First-principles data

With GGA-PBE, we obtain for the (11-20) surface of InGa2AlSb4 (R3m) (4.4 Å film) a conduction band minimum below the vacuum level of 3.7 eV.